{"formula": "fluorine substituting for oxygen in amorphous indium gallium zinc oxide (In:Ga:Zn = 2:1:3)", "case": "fourfold-coordinated O site, originally 1.86 Å from Ga, 1.99 and 2.07 Å from two Zn, 2.24 Å from In", "xc": "HSE06 (relaxed in HSE06)", "remark": "a learned potential made the glass; not checked against measurements; one site in one model", "transition level below conduction band (+1/-1) [eV]": -0.58}
{"formula": "wurtzite AlN", "sg": "P63mc", "case": "O on N's site next to Zr on Al's site, charge 0, Cs symmetry", "xc": "r2SCAN", "remark": "the ground state's spin is unsure", "mean distance from O to 2 Al neighbours (for the defect's O) [Å]": 1.816, "net spin moment [μB]": 2}
{"formula": "interstitial C at the Σ5 (210)[001] symmetric tilt grain boundary in CsCl-type NiAl", "case": "2.73 solute atoms per nm²", "xc": "PBEsol + Landauer transport", "remark": "the same calculation in r2SCAN missed its lab check on pure metals' clean boundaries; may not be converged", "specific resistance added to the clean boundary's [fΩ m²]": -0.019, "specific resistance [fΩ m²]": 0.764, "mean electron reflection probability [%]": 43.9, "Landauer conductance per area [×10¹⁵ S/m²]": 0.5742}
{"formula": "diamond cubic silicon", "sg": "Fd-3m, No. 227", "case": "Au_Si, charge 0, spin 1/2, about C1 symmetry, nucleus: Si with 3 Si at 2.33 to 2.36 Å and 1 Au at 2.44 Å, with the most spin", "xc": "HSE06", "remark": "not the lowest state that a search found; the ground state is unsure; the isotropic part lacks core polarization", "isotropic ²⁹Si hyperfine coupling a [MHz]": -99.5, "axial ²⁹Si hyperfine coupling b (A∥ = a + 2b) [MHz]": -26.9}
{"formula": "HfO2:(La,W) in the polar Pca2₁ phase, on 12.5% and 6.25% of cation sites respectively", "case": "at zero stress, single quasirandom Hf26La4W2O64 supercell without domain walls, tensor axes: 1 long axis, 3 along P (P = 0 in fluorite)", "xc": "LDA", "remark": "not checked against measurements", "elastic constant C11 [GPa]": 325, "elastic constant C22 [GPa]": 354, "elastic constant C33 [GPa]": 352, "elastic constant C23 [GPa]": 137, "elastic constant C13 [GPa]": 116, "elastic constant C12 [GPa]": 139}
{"formula": "bare m-HfO2(001) surface", "case": "ordered monolayer of the sulfonic acid C18H38O3S (R-SO3H → RSO3* + H*, R = octadecyl, H* on a surface anion)", "xc": "optB88-vdW on rev-vdW-DF2 geometries", "remark": "not checked against measurements; a small difference, which magnifies errors; at one density or more, includes a rearrangement of the surface", "reaction energy per added molecule (on going from 2.53 to 3.79 per nm², negative if favourable) [eV]": -5.2}
{"formula": "amorphous Al2O3 with 7.2 F per nm²", "case": "surface Al atom (bonded to F and 4 O, and to N of the adsorbate; 1.7 Å below the adsorbate-free surface's top heavy atom) beside intact adsorbed HNMe2, coverage 0.90 per nm²", "xc": "HSE06 ΔSCF on r2SCAN+rVV10 geometries", "remark": "its lab check passed, but had no case like this; one small patch, and a learned potential made the glass; the surface is metastable, as it has a lower form; its calibration, in a metal, may not carry over", "core-level Al 2p3/2 binding energy (from the vacuum level of the adsorbate-free surface, calibrated to one measured line) [eV]": 81.58}
{"formula": "a-SiO2 with a surface OH coverage of 4.1 per nm²", "case": "reaction [CH3O3S]* + MoCl5 → Cl* + [CH3O3S]MoCl4 at a full inhibitor layer of methanesulfonic acid (bound by MeSO3H + OH* → CH3SO3* + H2O; 3.4 per nm²), 1.45 nm² periodic slab, gas held at 10 Pa", "xc": "transition-state theory on optB88-vdW//r2SCAN+rVV10", "remark": "not checked against measurements; one patch of a glass that a learned potential made; the slab has a lower form; with estimated vibrations", "log10 of the rate constant of desorption of the gaseous product in s⁻¹ (400 °C)": 11.9}
{"formula": "H-covered diamond(001)-2×1", "case": "neutral N atom on C's site, 1.01 nm² surface cell", "xc": "r2SCAN+rVV10", "remark": "a carrier lies partly on the slab's underside; includes a rearrangement of the surface", "mean length of the N atom's bonds to the host (in the second atomic layer) [Å]": 1.47, "mean length of the N atom's bonds to the host (in the third atomic layer (between the dimer rows)) [Å]": 1.48, "mean length of the N atom's bonds to the host (in the third atomic layer (under a dimer row)) [Å]": 1.46, "mean length of the N atom's bonds to the host (in the fourth atomic layer (between the dimer rows)) [Å]": 1.49}
{"formula": "three-step Ru(butadiene)(ethylbenzene)/CH3CH2I/H2 thermal ALD process for Ru on Ru(0001)", "case": "doses: 10 Pa for 2 s then 100 Pa for 10 s then 100 Pa for 10 s, with 5 s purges, PhEt: ethylbenzene", "xc": "a mean-field microkinetic model on optB88-vdW//rev-vdW-DF2 (worse than guessing on published processes)", "remark": "this model missed its lab check; the precursor already loosens a ligand as it lands; the model has no sink for the precursor's carbon, so any that stays limits growth; self-limited growth, with solid C favoured; may be a numerical spike", "net Ru growth per cycle (300 °C) [atoms/nm²]": 0.43}
{"formula": "YPtIn", "sg": "P-62m", "case": "r2SCAN structure", "xc": "HSE06", "ballistic conductance per area (across the (0001) plane) [×10¹⁵ S/m²]": 0.620, "ballistic conductance per area (across the (10-10) plane) [×10¹⁵ S/m²]": 0.371, "ballistic conductance per area (across the (11-20) plane) [×10¹⁵ S/m²]": 0.377, "ballistic conductance per area (across the (10-11) plane) [×10¹⁵ S/m²]": 0.611}
{"formula": "wurtzite-structure Al0.75Sc0.25N containing 8.33 at.% calcium and 8.33 at.% zirconium relative to total cations", "case": "fully relaxed Al28Sc12Zr4Ca4N48 supercell, one special quasi-random structure", "xc": "r2SCAN+rVV10", "remark": "the same calculation in HSE06 missed its lab check", "calculated band gap (counting any defect levels) [eV]": 2.3}
{"formula": "amorphous InGaZnO4", "case": "O atom (bonded to 1 In and 2 Ga; 3.03 Å from the defect) at interstitial H (charge -1; as a hydroxyl; nearest metals Ga at 2.2 Å, Zn at 2.3 Å, Ga at 2.7 Å, Ga at 2.7 Å and In at 3.0 Å)", "xc": "r2SCAN", "remark": "not checked against measurements; a learned potential made the glass; metals trap two of the electrons, and in HSE06 such forms are almost never as stable as charge +1; without the cell's charged background, about 0.2 eV higher per unit of positive charge; with the core hole its sign may differ", "initial-state O 1s binding-energy shift (relative to its element's mean in the defect-free film) [eV]": -0.22, "initial-state O 1s binding-energy shift (relative to the same atom without the defect) [eV]": 0.07}
{"formula": "slab model of the monoclinic ZrO2 (-101) surface (P21/c, free-standing, 8 cation layers)", "case": "clean surface, 1×2 supercell", "xc": "one-shot HSE06 on r2SCAN+rVV10 orbitals and geometries", "remark": "not checked against measurements; the k-mesh can miss a band edge", "ionisation energy (mean of both faces) [eV]": 7.47, "electron affinity (mean of both faces) [eV]": 1.92, "calculated band gap (counting any surface states) [eV]": 5.5}
{"formula": "bare Cu(100) surface", "case": "ordered monolayer of the thiol C11H24OS (R-SH → RS* + ½ H2, R = 11-hydroxyundecyl)", "xc": "rev-vdW-DF2", "remark": "this kind of calculation missed its lab check; without the metal adatoms that real thiolates bind", "packing density with the lowest energy per molecule (out of 3.94, 4.51 and 5.26) [molecules/nm²]": 3.94}
{"formula": "fluorinated rutile SnO2(110), with 4.7 terminal F and 4.7 bridging F per nm², after adsorbing 6.2 HF per nm²", "case": "1.29 nm² cell", "xc": "HSE06//r2SCAN+rVV10", "remark": "a rebuilt layer, which a real surface needn't reach; sensitive to the slab's thickness", "highest occupied level of the slab's upper half (relative to vacuum) [eV]": -9.40, "lowest unoccupied level of the slab's upper half (relative to vacuum) [eV]": -6.33}